Computed values

the Ge5Te6(1 1 0) surface in C2/m, no. 12 (17.5 Å thick) was studied in PBEsol (remark: doubtful: the cells may differ in a second way, such as a distortion that only some of them made, so their differences needn't come from the stated change), where its D(E) averaged from about 0.2 eV below to about 0.2 eV above EF equals 0.384 states/eV per atom.

Within PBEsol, a (001) film of Pd2AuCu2 (about 9 Å thick ({110} on the underlying tetragonal axes), with Pt for the outermost Pd) is found to have a D(E) averaged from about 0.2 eV below to about 0.2 eV above EF of 0.747 states/eV per atom.

Within GAM, V2CGe MAX phase is found to have a D(E) averaged from about 0.2 eV below to about 0.2 eV above EF of 0.659 states/eV per atom.

A sheet of 1T-TiS2 in P-3m1 (3 layers) was studied in rev-vdW-DF2, where its D(E) averaged from about 0.2 eV below to about 0.2 eV above EF equals 0.162 states/eV per atom.

A (1 0 0) slab of Mg2Pd2In3 intermetallic in C2/m, no. 12 (9.1 Å thick) was studied in r2SCAN+SOC, where its D(E) averaged from about 0.2 eV below to about 0.2 eV above EF equals 0.367 states/eV per atom.

A (0 1 0) slab of Mg4La2PtAg intermetallic in Amm2, no. 38 (4.4 Å thick) was studied in PBEsol, where its D(E) averaged from about 0.2 eV below to about 0.2 eV above EF equals 0.794 states/eV per atom.

Within PBEsol, a (1 0 1) slab of Sc3Cu2Al intermetallic in P4/mmm, no. 123 (12.3 Å thick) is found to have a D(E) averaged from about 0.2 eV below to about 0.2 eV above EF of 0.892 states/eV per atom.

La2AuZnSi2 (lanthanum gold zinc silicide) in P-6m2, no. 187 was studied in LDA (VWN), where its D(E) averaged from about 0.2 eV below to about 0.2 eV above EF equals 0.867 states/eV per atom.

A (1 1 1) slab of Fr2WBr6 (francium tungsten bromide) in Fm-3m, no. 225 (12.3 Å thick) was studied in r2SCAN+rVV10, where its D(E) averaged from about 0.2 eV below to about 0.2 eV above EF equals 1.411 states/eV per atom.

The (110) surface of Y3ScIr4 in P4/mmm (9.3 Å film) was studied in PBEsol, where its D(E) averaged from about 0.2 eV below to about 0.2 eV above EF equals 0.756 states/eV per atom.

Pt3Sb2 (platinum antimonide) in Ibam, no. 72 was studied in r2SCAN+D3(BJ), where its D(E) averaged from about 0.2 eV below to about 0.2 eV above EF equals 0.285 states/eV per atom.

Within PBEsol, a (11-20) slab of SrMgAg2Zn2 intermetallic in P-3m1, no. 164 (6.8 Å thick) (remark: doubtful) is found to have a D(E) averaged from about 0.2 eV below to about 0.2 eV above EF of 0.579 states/eV per atom.

A (0 0 1) slab of RuPt2 intermetallic in I4/mmm, no. 139 (17.5 Å thick) was studied in r²SCAN, where its D(E) averaged from about 0.2 eV below to about 0.2 eV above EF equals 1.262 states/eV per atom.

A (110) thin film of TiNb intermetallic (approximately 10 Å thick, with Al on the outermost Nb sites) was studied in PBEsol, where its D(E) averaged from about 0.2 eV below to about 0.2 eV above EF equals 1.278 states/eV per atom.

Within PBEsol, W5RuPt4 intermetallic in P4/mmm, no. 123 is found to have a D(E) averaged from about 0.2 eV below to about 0.2 eV above EF of 0.612 states/eV per atom, a shear modulus (VRH average) of 166.8 GPa, a VRH Young's modulus of 427.5 GPa, an elastic tensor component C11 of 649.4 GPa, an elastic tensor component C12 of 96.21 GPa and an elastic tensor component C13 of 229.8 GPa.

Within PBEsol, a (0 1 0) slab of Ta5Co intermetallic in Cmmm, no. 65 (19.9 Å thick) is found to have a D(E) averaged from about 0.2 eV below to about 0.2 eV above EF of 1.003 states/eV per atom.